Computed values

According to a collision-limit estimate on ωB97M-V//PBE0-D3(BJ), the gas-phase reaction SiF4(NH2Me) → SiF4 + MeNH2 (remark: not checked against measurements; at the collision or kT/h limit) has a log10 of an upper bound on the high-pressure rate constant in s⁻¹ (300 °C) of 13.1.
According to a collision-limit estimate on r2SCAN-D4//PBE0-D3(BJ), the gas-phase reaction SnH2(thf) → SnH2 + THF (thf: tetrahydrofuran) (remark: not checked against measurements) has a log10 of an upper bound on the high-pressure rate constant in s⁻¹ (200 °C) of 8.5, a log10 of an upper bound on the high-pressure rate constant in s⁻¹ (300 °C) of 9.9 and a log10 of an upper bound on the high-pressure rate constant in s⁻¹ (400 °C) of 10.9.
At the a collision-limit estimate on r2SCAN-D4//PBE0-D3(BJ) level, the gas-phase reaction PH2(SiMe3) → PH2 + SiMe3 (remark: not checked against measurements) shows a log10 of an upper bound on the high-pressure rate constant in s⁻¹ (200 °C) of -14.5, a log10 of an upper bound on the high-pressure rate constant in s⁻¹ (300 °C) of -8.9 and a log10 of an upper bound on the high-pressure rate constant in s⁻¹ (400 °C) of -4.9.
At the a collision-limit estimate on CCSD(T)//PBE0-D3(BJ) level, the gas-phase reaction TeH(SMe) → TeH + SMe (remark: not checked against measurements; spin-orbit coupling is treated only roughly) shows a log10 of an upper bound on the high-pressure rate constant in s⁻¹ (200 °C) of -5.3, a log10 of an upper bound on the high-pressure rate constant in s⁻¹ (300 °C) of -1.5 and a log10 of an upper bound on the high-pressure rate constant in s⁻¹ (400 °C) of 1.2.
According to a collision-limit estimate on r2SCAN-D4//PBE0-D3(BJ), the gas-phase reaction SbCl2(hmds) → SbCl2 + hmds (hmds: bis(trimethylsilyl)amido) (remark: not checked against measurements) has a log10 of an upper bound on the high-pressure rate constant in s⁻¹ (200 °C) of -10.0, a log10 of an upper bound on the high-pressure rate constant in s⁻¹ (300 °C) of -4.6 and a log10 of an upper bound on the high-pressure rate constant in s⁻¹ (400 °C) of -0.8.
According to a collision-limit estimate on CCSD(T)//PBE0-D3(BJ), the gas-phase reaction ZrH(NMe2)3 → Zr(NMe2)3 + H (remark: not checked against measurements) has a log10 of an upper bound on the high-pressure rate constant in s⁻¹ (200 °C) of -19.2, a log10 of an upper bound on the high-pressure rate constant in s⁻¹ (300 °C) of -13.0 and a log10 of an upper bound on the high-pressure rate constant in s⁻¹ (400 °C) of -8.6.
According to a collision-limit estimate on ωB97M(2)//PBE0-D3(BJ), the gas-phase reaction InMe2(acac) → InMe(acac) + Me (acac: acetylacetonato) (remark: not checked against measurements) has a log10 of an upper bound on the high-pressure rate constant in s⁻¹ (200 °C) of -12.6, a log10 of an upper bound on the high-pressure rate constant in s⁻¹ (300 °C) of -7.1 and a log10 of an upper bound on the high-pressure rate constant in s⁻¹ (400 °C) of -3.3.
At the a collision-limit estimate on PBE0-D3(BJ) level, the gas-phase reaction BH2(SiH3) → BH2 + SiH3 (remark: not checked against measurements) shows a log10 of an upper bound on the high-pressure rate constant in s⁻¹ (200 °C) of -21.2, a log10 of an upper bound on the high-pressure rate constant in s⁻¹ (300 °C) of -14.5 and a log10 of an upper bound on the high-pressure rate constant in s⁻¹ (400 °C) of -9.8.
At the a collision-limit estimate on CCSD(T)//PBE0-D3(BJ) level, the gas-phase reaction CrO2(OH)2 → CrO2(OH) + OH (remark: not checked against measurements; a large T1 diagnostic) shows a log10 of an upper bound on the high-pressure rate constant in s⁻¹ (200 °C) of -18.5, a log10 of an upper bound on the high-pressure rate constant in s⁻¹ (300 °C) of -12.0 and a log10 of an upper bound on the high-pressure rate constant in s⁻¹ (400 °C) of -7.5.
At the a collision-limit estimate on PBE0-D3(BJ) level, the gas-phase reaction MoCl4(PMe3)2 → MoCl3(PMe3)2 + Cl (remark: not checked against measurements) shows a log10 of an upper bound on the high-pressure rate constant in s⁻¹ (200 °C) of -17.6, a log10 of an upper bound on the high-pressure rate constant in s⁻¹ (300 °C) of -11.6 and a log10 of an upper bound on the high-pressure rate constant in s⁻¹ (400 °C) of -7.4.
At the a collision-limit estimate on CCSD(T)//PBE0-D3(BJ) level, the gas-phase reaction Ti(GeH3)Cl3 → TiCl3 + GeH3 (remark: not checked against measurements) shows a log10 of an upper bound on the high-pressure rate constant in s⁻¹ (200 °C) of -0.6, a log10 of an upper bound on the high-pressure rate constant in s⁻¹ (300 °C) of 2.7 and a log10 of an upper bound on the high-pressure rate constant in s⁻¹ (400 °C) of 5.0.
According to a collision-limit estimate on PBE0-D3(BJ), the gas-phase reaction Zr(CF3)(NMe2)3 → Zr(NMe2)3 + CF3 (remark: not checked against measurements) has a log10 of an upper bound on the high-pressure rate constant in s⁻¹ (200 °C) of -15.8, a log10 of an upper bound on the high-pressure rate constant in s⁻¹ (300 °C) of -9.7 and a log10 of an upper bound on the high-pressure rate constant in s⁻¹ (400 °C) of -5.4.